Task: estimate the r2SCAN meta-GGA result for AuIn5Bi (I4mm).
Answer: bulk modulus B0 37 GPa

Task: estimate the r2SCAN meta-GGA result for tetragonal Th2O2NH (P-4m2).
Answer: ΔEf -2.78 eV/atom

Q: What does r²SCAN+rVV10 give for CsSmS2 (P63/mmc)?
A: The V/N is 29.9 A^3/atom.

Q: What does r2SCAN meta-GGA give for Mn2RhGa (Pmmn)?
A: The volumetric mass density is 8.28 g/cm^3, the energy relative to competing phases is 43 meV atom⁻¹, the cohesive energy (E_coh) is 4.07 eV/atom and the density of states at the Fermi energy is 0.39 per eV per atom.

Q: What does r²SCAN+rVV10 give for cubic Rb2IrCl6 (Fm-3m)?
A: The volumetric mass density is 4.11 g/cm^3, the energy relative to competing phases is -96 meV atom⁻¹, the cohesive energy (E_coh) is 3.42 eV/atom and the density of states at the Fermi energy is 0.68 per eV per atom.

Q: What does r2SCAN meta-GGA give for monoclinic EuTiBO5 (C2/c) (remark: the magnetic order is undecided)?
A: The magnetic moment is 0.75 Bohr magnetons per atom.

Task: estimate the r2SCAN meta-GGA result for monoclinic AlBO3 (P21/c).
Answer: magnetic moment 0.00 Bohr magnetons per atom

Q: What does rev-vdW-DF2 give for rhombohedral GeAsF7 (R3m)?
A: The volumetric mass density is 2.80 g/cm^3 and the energy relative to competing phases is 18 meV atom⁻¹.

Task: estimate the r²SCAN+rVV10 result for tetragonal Ta11W3Pt2Se2 (P4mm).
Answer: ΔEf -0.35 eV/atom

Q: What does r2SCAN meta-GGA give for Pt3Ag (I4/mmm)?
A: The volumetric mass density is 18.37 g/cm^3, the energy relative to competing phases is 76 meV atom⁻¹, the cohesive energy (E_coh) is 4.94 eV/atom and the density of states at the Fermi energy is 1.08 per eV per atom.

Q: What does r²SCAN+U+rVV10 give for monoclinic VBr3 (C2/m)?
A: The ΔEf is -1.04 eV/atom.
In experiments on VBr3 (R-3), the formation enthalpy is -446 kJ/mol (298.15 K).

Q: What does r2SCAN meta-GGA give for orthorhombic CsMnHO (Ima2)?
A: The V/N is 18.9 A^3/atom.

Task: estimate the DFT (PBE) result for Heusler Co2MnSb (Fm-3m).
Answer: magnetic moment 1.50 Bohr magnetons per atom

Q: What does r2SCAN meta-GGA give for tetragonal Li5AlO4 (P-4m2)?
A: The magnetic moment is 0.00 Bohr magnetons per atom.

Task: estimate the r2SCAN meta-GGA result for CuNiO2 (R-3m).
Answer: volumetric mass density 6.21 g/cm^3, energy relative to competing phases 31 meV atom⁻¹, cohesive energy (E_coh) 4.50 eV/atom and density of states at the Fermi energy 0.45 per eV per atom

Task: estimate the r²SCAN+U result for orthorhombic MgNiTiO4 (Imma).
Answer: max. atomic moment 1.67 μB, saturation magnetisation μ_0M_s 0.00 T and energy of the lowest non-ferromagnetic order relative to the ferromagnetic state -97 meV per magnetic atom

Q: What does r²SCAN+D4 with independent particles and HSE06's gap, at 589 nm give for rhombohedral LiYP2Se6 (R3) (gap: HSE06, wavelength: 589, thickness: 500)?
A: The refractive index at 589 nm is 2.69 and the birefringence at 589 nm is 0.354.

Q: What does r2SCAN meta-GGA give for orthorhombic LaAuAl (Cmc21)?
A: The magnetic moment is 0.00 Bohr magnetons per atom.

Task: estimate the r2SCAN meta-GGA result for tetragonal Be4In3Al5S16 (P-4).
Answer: ε_elec from r2SCAN 4.96

Q: What does r²SCAN+D4 give for SiH3(NH2) (Cmc21)?
A: The volumetric mass density is 1.20 g/cm^3.

Q: What does HSE06 hybrid DFT give for rhombohedral LuPaO4 (R-3m)?
A: The calculated smallest direct gap is 4.90 eV.

Task: estimate the r2SCAN meta-GGA result for rhombohedral SrLaMgRuO6 (R3).
Answer: volumetric mass density 6.09 g/cm^3, energy relative to competing phases -18 meV atom⁻¹ and cohesive energy (E_coh) 5.76 eV/atom

Task: estimate the r2SCAN meta-GGA result for L21 Au2TiIn.
Answer: volumetric mass density 12.78 g/cm^3, energy relative to competing phases 77 meV atom⁻¹, cohesive energy (E_coh) 3.82 eV/atom and density of states at the Fermi energy 0.38 per eV per atom

Q: What does r2SCAN meta-GGA give for MgIr3B (Pm-3m)?
A: The magnetic moment is 0.00 Bohr magnetons per atom.